TaCo2Ni in P4/mmm, tetragonal by r2SCAN => lowest zone-center optical phonon frequency (negative if imaginary) 163.1 cm^-1
In3GaP3Bi in Pmm2, orthorhombic by r2SCAN => atomic volume 26.8 Å3/atom